According to r2SCAN+rVV10, the reaction Al (adatom) + Si (top layer) → Al (top layer) + Si (adatom) (an adatom's exchange into the top layer) on clean strained Si(001)-(2×1), ε$_∥$ = +1.5% (2.44 nm² supercell) (remark: not checked against measurements; a bare dimer is flat rather than buckled in some state; on this stretched face a flat dimer may be lower) has a net energy change on reaction, ΔE of 0.27 eV and a ΔE$_r$ to the product at the lowest-energy site found of 0.17 eV. At the r2SCAN on HSE06 geometries level, the S-C pair (S$_{\mathrm{Si}}$–C$_{\mathrm{Si}}$) in c-Si (charge +1, spin 1/2, about C3v symmetry, nucleus: Si with 4 Si at 2.36 Å, 7.19 Å from the atom with the most spin, mean of 3 alike) (remark: sensitive to the k-mesh) shows a spin-up minus spin-down electron count in the atom's Voronoi cell of 0.006 electrons. At the r2SCAN+rVV10//rev-vdW-DF2 level, RuO(OH) adsorbed on Ru/Si-terminated CsCl-type RuSi(110) (remark: the same calculation in rev-vdW-DF2 missed its lab check) shows a reaction energy of formation from solid ruthenium, gaseous H$_2$O and gaseous H$_2$ of 1.01 eV. At the transition-state theory on r2SCAN+rVV10 level, the reaction N-MoCl4* + N2H4 → N-MoCl3(NHNH2)* + HCl (co-reactant's ligand exchange; following N-H* + MoCl5 → N-MoCl4* + HCl; the grafted Mo is bonded to one N of the surface; one surface proton has also moved) on β-Si3N4(0001) with 6.0 NH2 and 6.0 NH per nm² (1.50 nm² cell) (remark: this method missed its lab check on barriers; a lower path may exist; the products lie above the transition state; the saddle may be that of another motion) shows a log10 of the reaction rate per free site in s⁻¹ from the gas at 1 Torr and 200 °C of 0.7, a log10 of the reaction rate per free site in s⁻¹ from the gas at 1 Torr and 300 °C of 0.9, a log10 of the reaction rate per free site in s⁻¹ from the gas at 1 Torr and 400 °C of 1.1, a log₁₀ of the first-order rate constant for reaction from the adsorbed state, in s⁻¹, at 100 °C of -0.9, a log₁₀ of the first-order rate constant for reaction from the adsorbed state, in s⁻¹, at 200 °C of 2.0 and a log₁₀ of the first-order rate constant for reaction from the adsorbed state, in s⁻¹, at 300 °C of 4.0. According to r2SCAN meta-GGA, wurtzite AlN alloyed with Zn and Hf at 8.33% and 8.33% of the cation sites, respectively ((0001) epitaxial film, -1% biaxial strain, alloy modeled by one Al$_{40}$Zn$_4$Hf$_4$N$_{48}$ SQS) (remark: not checked against measurements) has a v$_L$ along c at constant D of 9.20 km s⁻¹. At the RPBE ΔSCF on r2SCAN+rVV10 geometries level, a surface Ru atom (bonded to 9 Ru, and to C of the adsorbate; 1.2 Å below the adsorbate-free surface's top heavy atom; one of 3 alike) beside reacted hexafluorobutadiene (split into F (on Ru) and C4F5 (on O and Ru)) on (0001) face of ruthenium with 25% of its hcp hollows filled by oxygen in a 2×2 superstructure (at a coverage of 0.99/nm²) (remark: its lab check passed, but had no case like this; other products may be lower) shows a Ru 3d5/2 binding energy (referenced to the Fermi level, calibrated to one measured line) of 279.86 eV and a Ru 3d5/2 chemical shift referenced to the substrate's own Ru 3d5/2 line of -0.13 eV. According to ωB97M-V//PBE0-D3(BJ), the gas-phase reaction MgBr2 → MgBr + Br (remark: not checked against measurements) has a bond-breaking enthalpy at 298 K of 396.4 kJ mol⁻¹, a Gibbs free energy of reaction at 298 K and 1 bar of 358 kJ mol⁻¹, a Gibbs free energy of reaction at 500 K and 1 bar of 331 kJ mol⁻¹ and a Gibbs free energy of reaction at 700 K and 1 bar of 304 kJ mol⁻¹. At the r2SCAN meta-GGA level, CrBa$_3$N$_3$ (P6$_3$/m, hexagonal) (DFT-r2SCAN optimised crystal structure) (remark: the structure isn't fully relaxed) shows a mean Fermi velocity v$_F$ of 3.33 ×10⁵ m/s.